{"compound": "bare Pt(111) surface", "system": "MoO2Cl2 adsorbed on a full inhibitor layer of ethanol (bound by EtOH → C2H5O* + ½ H2; 4.2 per nm²), less one molecule per cell,, 1.67 nm² periodic slab model", "method": "r2SCAN+rVV10", "remark": "not checked against measurements", "molecular ΔE_ads (negative for binding) [eV]": -1.12}
{"compound": "amorphous SiO2 film surface with an areal OH density of 4.1/nm²", "system": "reaction O-H* + TiCl4 → O-TiCl3* + HCl at a full inhibitor layer of bis(dimethylamino)dimethylsilane (bound by SiMe2(NMe2)2 + H* → SiC4H12N* + C2H7N; 2.1 per nm²), 1.45 nm² surface unit cell, gas-phase pressure of 10 Pa", "method": "transition-state theory on HSE06-D3(BJ)//r2SCAN+rVV10", "remark": "not checked against measurements; one patch of a glass that a learned potential made; the slab has a lower form; with estimated vibrations", "Arrhenius E_a of the reaction from the adsorbed state at 250 °C [eV]": 0.62, "base-10 logarithm of the unimolecular rate constant from the adsorbed state in s⁻¹ at 250 °C": 7.1, "lg(k_rev/s⁻¹), T = 250 °C": 10.5, "log10 of the reactive uptake coefficient at 250 °C": -4.3}
{"compound": "*HCHO → *CH2 + *O over Mo(110)", "method": "rev-vdW-DF2", "C-O separation at the saddle point for the dissociating bond [Å]": 1.90, "imaginary frequency of the transition state (magnitude, rigid slab) [cm⁻¹]": 490, "net Bader charge on the adsorbate in the activated complex [e]": -1.26, "zero-point energy contribution to the forward activation barrier [eV]": -0.07}
{"compound": "TiN(100) (clean surface)", "system": "reaction [C5H4N]* + Ru(PhEt)(Et-chd) → [C5H4N]Ru(PhEt)* + Et-chd (Ru(PhEt)(Et-chd) = (1-ethyl-1,4-cyclohexadiene)(ethylbenzene)ruthenium) at a full inhibitor layer of pyridine (bound by pyridine → C5H4N* + ½ H2; 4.5 per nm²), 1.78 nm² surface unit cell, gas-phase pressure of 10 Pa", "method": "transition-state theory on optB88-vdW//r2SCAN+rVV10", "remark": "not checked against measurements; from a constrained structure, not a true saddle; with estimated vibrations", "log10 of the reactive uptake coefficient at 250 °C": -57.4}
{"compound": "t-ZrO2 (100) slab in vacuum (P42/nmc, 8 cation layers)", "system": "indexed in a 3.6 × 3.6 × 5.2 Å basis, double-sided HF adsorption, 1 per side per 37 Å² cell", "method": "r2SCAN+rVV10", "remark": "not checked against measurements; sensitive to the arrangement of H", "magnitude of the vacuum potential step across the slab [eV]": 0.00}
{"compound": "amorphous In-Ga-Zn oxide (In:Ga:Zn = 1:2:1)", "system": "O atom (bonded to 3 Ga at 1.86 to 2.03 Å), defect-free, quenched sample 3", "method": "r2SCAN meta-GGA", "remark": "such values missed their lab check; a learned potential made the glass", "¹⁷O quadrupolar coupling constant C_Q [MHz]": 5.73, "quadrupole asymmetry parameter η": 0.21}
{"compound": "Al(NMe2)3 adsorbed on bare monoclinic HfO2(-111)", "system": "non-dissociative adsorption, θ = 0.76 nm⁻²", "method": "ωB97M-V//r2SCAN+rVV10", "remark": "not checked against measurements; counts from the monomer, though the vapour can be largely dimers", "binding energy to the surface (negative if bound) [eV]": -4.43}
{"compound": "bare Ru(0001) surface", "system": "reaction MoO2Cl2 → MoO2Cl* + Cl* at a full inhibitor layer of aniline (bound by aniline → C6H6N* + ½ H2; 1.9 per nm²), less one molecule per cell,, 1.57 nm² surface unit cell, gas-phase pressure of 10 Pa", "method": "transition-state theory on r2SCAN+rVV10", "remark": "not checked against measurements; an upper limit; with estimated vibrations", "lg(r_net / s⁻¹) per site, competing pathways excluded, T = 250 °C": 4.2, "lg(r_net / s⁻¹) per site, competing pathways excluded, T = 400 °C": 4.2, "lg(r_net / s⁻¹) per site, competing pathways excluded, T = 550 °C": 4.1}
{"compound": "zinc blende gallium monoarsenide", "system": "missing As atom (v(As)), charge-state-specific ground-state geometry", "method": "DD-r2SCAN", "(3+/+) thermodynamic transition level above the valence band edge [eV]": 0.02, "pressure coefficient of the (+3/+1) charge transition level with respect to the valence band edge [meV/GPa]": -100, "pressure dependence of the (+3/+1) level depth below E_C, d(E_C − E_T)/dP [meV/GPa]": 214}
{"compound": "reduced-density amorphous InGaZnO4 (ρ = 4.75 g cm⁻³)", "system": "8 O atoms (those within 4 Å of the defect) at an O vacancy (charge 0; the missing O was bonded to 2 Ga and 1 Zn; nearest metals Zn at 1.3 Å, Ga at 1.6 Å, Ga at 1.7 Å, Ga at 3.5 Å and In at 3.8 Å)", "method": "r2SCAN meta-GGA", "remark": "not checked against measurements; a learned potential made the glass", "mean initial-state O 1s core-level shift (CLS) in binding energy vs. the same atoms without the defect [eV]": 0.07}
{"compound": "aqueous equilibrium [Ce(OH)(H2O)7]³⁺ ⇌ [CeO(H2O)6]²⁺ + H2O + H⁺", "method": "PBE0-D3(BJ)/SMD//B3LYP-D4 with 12 explicit outer waters", "remark": "the same calculation in ωB97M-V/SMD missed its lab check; the method's mean absolute error on like measurements is 2.2 log units", "pKa value at 25 °C": -2.5}
{"compound": "an adlayer of atomic I on Co/Si-terminated CoSi(100)", "system": "1.17 nm² cell", "method": "r2SCAN+rVV10//rev-vdW-DF2", "remark": "not checked against measurements; the slab's lower magnetic state isn't used", "adlayer formation energy per adsorbate at 6.0/nm², with gas-phase I2 as the reference state [eV]": -1.55, "adlayer formation energy per adsorbate at 6.8/nm², with gas-phase I2 as the reference state [eV]": -1.40, "adlayer formation energy per adsorbate at 8.5/nm², with gas-phase I2 as the reference state [eV]": -1.15}
{"compound": "RhCl3 + Si → RhCl2 + SiCl reaction with all species adsorbed on Rh(111)", "method": "rev-vdW-DF2", "remark": "this method missed its lab check; the barrier may be too low, as DFT didn't follow the whole path", "activation energy relative to the separately adsorbed reactants [eV]": 0.20}
{"compound": "bulk tetragonal (P42/nmc) Hf0.5Zr0.5O2", "system": "ordered alloy, clamped to the polar phase's lattice in its (100) plane, pseudocubic indices, fourfold axis in the plane along the polar phase's long axis", "method": "r2SCAN+rVV10", "remark": "not checked against measurements", "edge a of its 12-atom cell [Å]": 5.245, "edge b of its 12-atom cell [Å]": 5.035, "edge c of its 12-atom cell [Å]": 5.057}
{"compound": "gas-phase reaction Ta(NEt2)5 + HF → TaF(NEt2)4 + HNEt2", "method": "r2SCAN-D4//PBE0-D3(BJ)", "remark": "not checked against measurements; the barrier from the reactants' complex may be much higher", "single-step enthalpy of the transition state relative to separated reactants at 298 K [kJ/mol]": -6.8}
{"compound": "cubic zirconium(III) nitride", "space_group": "Fm-3m, cubic", "system": "Si diffusion via vacancies, substitutional on the Zr site, paired with V_Zr", "method": "optB86b-vdW on r2SCAN geometries", "remark": "the same calculation in r2SCAN missed its lab check", "Q at fixed vacancy concentration [eV]": 3.63}
{"compound": "[Zn(OH)3(H2O)]⁻(aq)", "system": "distorted tetrahedral, singlet", "method": "ωB97M-V/SMD//B3LYP-D4 with no outer waters", "highest occupied molecular orbital (HOMO) energy [eV]": -9.768, "LUMO energy level (E_LUMO, potentially a diffuse state) [eV]": 0.806, "continuum solvation energy [kJ/mol]": -361.9, "dipole moment in the center-of-mass frame [D]": 9.15}
{"compound": "Si0.5Ge0.5(100)-(2×1), with one H on each dimer atom", "system": "etch step (*Ge)2(*SiH)GeH + Cl(g) → (*Ge)2(*SiH)Ge• + HCl(g) (Cl• taking H), 1.22 nm² cell", "method": "rev-vdW-DF2//r2SCAN+rVV10", "remark": "not checked against measurements; one random arrangement of the alloy; without the halogen atom's spin-orbit coupling", "energy of reaction for infinitely separated reactants and products [eV]": -1.49, "reaction energy from separated reactants to adsorbed products [eV]": -1.73}
{"compound": "adsorbed cyclo[CCHCH2CHCHCHCHCH] on the Al-terminated θ-CuAl2(001) surface", "method": "optB88-vdW//rev-vdW-DF2", "remark": "the same calculation in rev-vdW-DF2 missed its lab check", "E_f (vs. CH4(g), H2(g)) [eV]": 8.34}
{"compound": "D513 Ni2Al3(11-20) / 7 atomic planes of N-terminated rock-salt TiN(111) / D513 Ni2Al3(11-20) junction", "system": "stack listed bottom to top, 3:14:3 surface unit cells, maximum strain 4.1%, twist between close-packed rows of successive crystals 17° then 17°", "method": "LDA + Landauer transport", "remark": "the same calculation in r2SCAN missed its lab check on sharp joins of pure metals; an idealized interface; its magnetic state is unsure; a lower structure may exist", "specific resistance [fΩ m²]": 5.77, "mean reflection coefficient for electrons [%]": 77.1, "area-normalised Landauer conductance, G/A [×10¹⁵ S/m²]": 0.1337}
{"compound": "vdW heterojunction of 1L SnS2 on 1L GaS with antiparallel AbbA-AcB stacking order", "system": "stacking written from the bottom layer up, anion sites capitalized, lattice mismatch fully accommodated by strain", "method": "rev-vdW-DF2", "remark": "not checked against measurements; sensitive to the choice of valence shells", "total energy minus that of the AbbA BaC structure [meV per unit cell]": 67.43, "vdW gap d_vdW (atomic plane to atomic plane) [Å]": 3.700}
{"compound": "ferroelectric orthorhombic (Pca2_1) Hf0.75Zr0.25O2 with 4.69% uncompensated oxygen vacancies (per O site)", "system": "σ = 0, single SQS configuration, Hf24Zr8O61", "method": "r2SCAN+rVV10", "effective coordination number of hafnium": 6.6, "mean Hf bond length [Å]": 2.128, "effective coordination number of zirconium": 5.9, "mean Zr bond length [Å]": 2.144, "effective coordination number of oxygen": 3.4, "mean O bond length [Å]": 2.130}
{"compound": "(2×1) Si(001) with H termination everywhere else", "system": "band of the umbrella of SiH3 bonded to Ge (mixed with the umbrella of SiH3 bonded to Si; one mode per cell) at the reacting site after the step Si2H6(g) → SiH3* + SiH3* (at neighbouring atoms of two dimers in one row (bare Si and bare Ge)), slab model with a cell area of 2.4 nm²", "method": "r2SCAN+rVV10", "remark": "the product may have lower forms", "harmonic normal-mode frequency [cm⁻¹]": 848, "harmonic band position after H → D exchange [cm⁻¹]": 629}
{"compound": "gas-phase reaction Cu(Me-amd) + H2O → Cu(OH) + HMe-amd", "system": "Me-amd: N,N'-dimethylacetamidinato", "method": "CCSD(T)//PBE0-D3(BJ)", "remark": "not checked against measurements; a large T1 diagnostic", "enthalpy change of the reaction at 298 K [kJ/mol]": 60.2}